Calculated properties

| compound | system | theory | remark | average B nearest-neighbor distance [Å] | off-centre displacement of boron [Å] | mean undoped-host bond length at the substitution site [Å] |
|---|---|---|---|---|---|---|
| F-43m GaP host with boron incorporated at 3.12% of the gallium lattice positions (7.7×10²⁰ cm⁻³) | ordered doping, neutral -43m-symmetry centers, lattice parameters constrained to those of the undoped r2SCAN crystal | r²SCAN | not checked against measurements | 2.081 | 0.00 | 2.361 |